First-principles data

trigonal SSe$_{2}$Zn$_{3}$ (P31m, trigonal) by HSE => theoretical E$_{g}$ (direct) 2.564 eV
cubic ordered Mg$_{0.25}$Hg$_{0.75}$Te (P-43m, cubic) by Hartree-Fock (remark: doubtful: differences from other cells or methods may come from unequal k-meshes, smearings or other settings) => theoretical E$_{g}$ (direct) 6.172 eV